Q: What does PET-OMat, harmonic (on a structure that the potential relaxed and DFT didn't) give for the potassium nickel oxide KNi2O4 (#59) (element: Ni)?
A: The MLIP highest zone-center phonon frequency without the non-analytical correction is 643 cm^-1, the lowest vibrational wavenumber among modes that double the unit cell (machine-learned force field, negative when imaginary) is -30 cm^-1 and the phonon ω_max (MLIP) is 643 cm^-1.